DFT results

With HSE06 (partly with r2SCAN force constants) + T-matrix, we obtain for a substitutional Ge impurity at the C site in 4H-SiC (4H, C(h) site, q = +1, S = 1/2) (remark: not checked against measurements; the defect's scattering is probably a little low; a charged defect's resonance can depend on the cell's size; leaves out scattering by the defect's spin or reorientation; rough, as its electronic state depends on the k-points; the force constants are rough) a ν_res, lowest resonant scattering frequency of phonons, sharp or broad, from phase shifts of 4.5 THz.

Calculations on a substitutional C impurity at the Mg site in B1 MgO (q = -2, 2S = 2, relaxed to a structure like C_i + adjacent vacancy) with PBEsol (partly with r2SCAN force constants) + T-matrix (remark: not checked against measurements; the defect's scattering is probably a little low; a charged defect's resonance can depend on the cell's size; leaves out scattering by the defect's spin or reorientation) yield a ν_res, lowest resonant scattering frequency of phonons, sharp or broad, from phase shifts of 2.7 THz.